{"formula": "Fe2AsI", "case": "sheet", "xc": "DFT (PBEsol)", "remark": "doubtful", "electron work function [eV]": 5.27}
{"formula": "TaS₂", "case": "two-dimensional (2D) nanosheet", "xc": "DFT (PBE)", "electron work function [eV]": 5.05}
{"formula": "GeSb₂SeTe₃", "case": "two-dimensional (2D) nanosheet, +3% in-plane biaxial strain", "xc": "DFT-LDA", "remark": "doubtful", "electron work function [eV]": 5.43}
{"formula": "VNI", "case": "sheet", "xc": "DFT-LDA", "electron work function [eV]": 4.04}
{"formula": "NbSn₂SSe₅", "case": "two-dimensional (2D) nanosheet, -2% in-plane biaxial strain", "xc": "DFT (PBE)", "remark": "doubtful", "electron work function [eV]": 5.25}
{"formula": "SnSSe", "case": "sheet, on the lattice of WSSe", "xc": "HSEsol", "remark": "doubtful: this k-mesh is coarse for a metal", "electron work function [eV]": 5.60}
{"formula": "NiPd5Br2", "case": "sheet", "xc": "DFT (PBEsol)", "electron work function [eV]": 5.03}
{"formula": "MoReSe₄", "case": "two-dimensional (2D) nanosheet, uniaxial ΔL/L0 = +1.6% along the in-plane direction orthogonal to a shortest lattice vector", "xc": "r2SCAN meta-GGA", "electron work function [eV]": 4.56}